Formula; System; Method; Remark; Result
amorphous InGaZnO4 of low density (4.75 g/cm³); "O atom (bonded to 2 In and 1 Ga; 3.34 Å from the defect) at interstitial H (charge -1; as a hydroxyl; nearest metals Ga at 2.4 Å, Zn at 2.6 Å, In at 2.6 Å, Ga at 3.0 Å and Ga at 3.1 Å)"; HSE06 on r2SCAN geometries; "such values missed their lab check; a learned potential made the glass; metals trap two of the electrons, and in HSE06 such forms are almost never as stable as charge +1; includes a lasting rearrangement of the glass"; ¹⁷O quadrupolar coupling constant C_Q 6.07 MHz
amorphous Ga2O3 containing an O_i defect; site that forms a peroxide in charge state 0, with O–Ga bond lengths of 2.07 and 2.08 Å for one O and 1.92 and 1.96 Å for the other, E_F at the CBM, referenced to ½O2; r²SCAN; "a learned potential made the glass; not checked against measurements, and a related check on crystals missed; a single hole may be bound too weakly; one site in one model"; formation energy in charge state -1 -0.37 eV
hydroxylated α-cristobalite SiO2(101) (single silanols, 4.9 OH/nm²); "band of the symmetric Si-Cl stretch of Cl bonded to Si (mixed with the skeletal bend at Si bonded to C, two Cl and O; one mode per cell) at the reacting site after the step O-H* + Si(nPr)Cl3 → O-Si(nPr)Cl2* + HCl, computational cell 1.6 nm² in area"; rev-vdW-DF2; "such values missed their lab check in r2SCAN+rVV10; the product may have lower forms"; harmonic vibrational frequency 483 cm-1
Al(CH3CH(CH2)CH3)F(ads) → Al(CH3CH(CH2)CH3)(ads) + F(ads) on γ-TiAl(110) (Al termination); -; optB88-vdW//rev-vdW-DF2; the same calculation in rev-vdW-DF2 missed its lab check; forward activation barrier from the adsorbed reactant 0.39 eV